DFT results

Formula, Space group, Case, Theory, Remark, Quadrupole coupling constant C_Q(²⁷Al) [MHz], Voronoi atomic spin population ρ [electrons]
alpha-Al2O3, "R-3c, rhombohedral", "carbon–nitrogen defect pair (CAl–NO), charge +1, spin 1/2, about C1 symmetry, nucleus: Al with 5 O at 1.84 to 1.97 Å and 1 N at 2.05 Å, 2.05 Å from the atom with the most spin", DD-PBE0 on HSE06 geometries, this charge is never the stable one, 4.38, 0.000